Simulation summary

DFT (PBE) run on Zr9Os8Cl2 in P-4m2 finished: magnetic moment = 0.00 μB/atom